Simulation summary

We ran PBE0 on SrPbTa2O7 (space group C2) (remark: doubtful: it includes the strain energy of another functional's geometry) and found that its mixing enthalpy with respect to C2/m Sr2Ta2O7 and C2/m Pb2Ta2O7 is -3.022 meV/atom.